Calculated properties

| Formula | Case | Method | Remark | Result |
|---|---|---|---|---|
| (001)-oriented polar orthorhombic Hf0.5Zr0.5O2 (space group Pca2_1) between short-circuited tantalum-terminated TaN(111) electrodes | 8 cation planes thick, ordered alloy, rock-salt TaN strained to fit the film, abrupt single-domain model, polarization counted from cubic fluorite, with 1/2 O removed and 1/2 N added for each outermost cation at its top interface, polarized toward the top interface, planes counted from the interface that the polarization points away from | r²SCAN+rVV10 | not checked against measurements; an electrode reconstructed | mean Bader charge per cation in cation plane 7 2.64 e; mean Bader charge per cation in cation plane 8 2.08 e |
| amorphous InGaZnO_x (In/Ga/Zn molar ratio 3/2/1) | 12 Zn atoms, quenched, defect-free, sample ID 6 | r²SCAN | not checked against measurements; a learned potential made the glass | standard deviation of the initial-state Zn 1s core-level shift across atoms 0.24 eV; initial-state min(EB) − ⟨EB⟩ for Zn 1s -0.49 eV; largest upward shift of the Zn 1s core-level binding energy from its site-averaged value (initial-state model) 0.31 eV |